* CoPt5Cu4 (space group P4/mmm): MACE-MPA-0 (machine-learned potential) minimum optical phonon frequency ω_min at the Γ point (imaginary modes negative) 41.56 1/cm
* Hf3Zn2In (space group P4/mmm): PBEsol minimum optical phonon frequency ω_min at the Γ point (imaginary modes negative) 63.22 1/cm